Simulation summary

monoclinic Sc3Ti2TaN6 [C2/m], neutral Sc monovacancy (site 2 of 2), 36-atom supercell, referenced to the pure elements
functional: MACE-MPA-0 (machine-learned potential)
formation enthalpy: 3.63 eV

orthorhombic lanthanum diselenide (LaSe2) [Immm], (100) surface plane, 8.6 Å slab
functional: SCAN
remark: doubtful: it includes the strain energy of another functional's geometry
E_surf: 0.67 J m⁻²

orthorhombic ZrSnSe4 [Cmc2_1], 2D form, 2-layer
functional: HSE12s
calculated band gap E_g: 1.24 eV

TiO2-II [Pbcn], Ca substituting for Ti, 1 in 8
functional: DFT-PBEsol
net spin magnetic moment per cell: 2 μB
maximum atom-resolved spin moment: 0.346 μB

trigonal CsNa5Bi2 [P3m1], neutral Na-on-Bi antisite (11-fold site), 32-atom simulation cell
functional: hybrid DFT (HSE06)
remark: doubtful
calculated widest gap in the density of states around E_F: 0.234 eV

rhombohedral InGaNAs [R3m], (11-20) surface plane, 5.6 Å slab
functional: hybrid DFT (HSE06)
E_vac − E_VBM: 5.29 eV

L10 NiPt [P4/mmm], Cd substitutional on Pt, dopant: Cd, 12.5%
functional: DFT-PBEsol
remark: doubtful
spin polarization near E_F: -33.16 %
net spin magnetic moment per cell: 6.689 μB
maximum atom-resolved spin moment: 0.591 μB

tetragonal Ir8Al [I4/mmm]
functional: DFT (r2SCAN)
mean atomic volume: 14.3 Å³ per atom

orthorhombic Cr4Ni [Fmmm], (010) surface plane, 7.7 Å slab
functional: HSE12
remark: doubtful: it includes the strain energy of another functional's geometry
E_surf: 3.41 J m⁻²

Fe3Pt2Pd [P2/m], (001) surface, 19.6 Å film
functional: mTASK
electronic DOS in a window of about ±0.2 eV centered on the Fermi energy: 0.591 states/eV per atom
spin polarization near E_F: -56.61 %
maximum atom-resolved spin moment: 3.507 μB

rhombohedral cesium hexafluoroiodate(V) (CsIF6) [R-3], (11-20) surface plane, 8.1 Å slab
functional: r2SCAN+SOC
electron affinity χ: 3.27 eV

cubic MgLa7 [Fm-3m], neutral Mg-on-La antisite (next to 12 La), magnesium-rich, 32 atoms/cell
functional: hybrid DFT (HSE06)
remark: doubtful: it includes the strain energy of another functional's geometry
formation enthalpy: -0.14 eV